Simulation summary

α-cristobalite SiO2(101) with 4.9 single silanols per nm², reaction O-SiMe3* + Zr(NMe2)4 → O-Zr(NMe2)3* + SiMe3(NMe2) (inhibitor's displacement; following O-H* + SiMe3(NMe2) → O-SiMe3* + HNMe2; the grafted Si is bonded to one O of the surface), 1.63 nm² cell | ωB97M-V//r2SCAN+rVV10 (remark: not checked against measurements) | adsorption energy before reaction (negative if bound): -1.03 eV | reaction energy from separated reactants to separated products, best site found: -0.91 eV
H/Ge(110) surface, H-covered everywhere but the reaction site, reaction GeH3SiH3(g) → GeH3* + SiH3* (dissociative adsorption) at two bonded surface atoms (bare Ge and bare Ge), 1.36 nm² supercell | HSE06-D3(BJ)//r2SCAN+rVV10 with a ωB97M-V cluster correction (remark: not checked against measurements) | adsorption energy before reaction (negative if bound): -0.53 eV
Si(110), with one F on each top Si atom, etch step (*Si)SiF3 + H2O(g) → *SiH + SiF3(OH)(g) (H2O breaking the last Si-Si back bond; once the site has reacted with 2 F2), 1.25 nm² cell | rev-vdW-DF2//r2SCAN+rVV10 (remark: not checked against measurements) | reactant adsorption energy (negative if bound): -0.20 eV
hydroxylated m-HfO2(-111) surface with 2.3 nm⁻² terminal OH, 2.3 nm⁻² bridging OH and 2.3 nm⁻² H2O, reaction O-H* + MoO2Cl2 → O-MoO2Cl* + HCl (first ligand exchange), cell area 1.31 nm² | rev-vdW-DF2//r2SCAN+rVV10 (remark: not checked against measurements; includes a rearrangement of the surface; other bonds change too) | reactant adsorption energy (negative if bound): -1.87 eV